First-principles data

* Sr2RuSnO6 [I4/m], -0.8% uniaxial strain along [001]: PBE mean atomic volume 13.2 A^3/atom
* CaSrTi$_2$O$_6$ [Pmm2]: MACE-MPA-0 (machine-learned potential) mean atomic volume 12.2 A^3/atom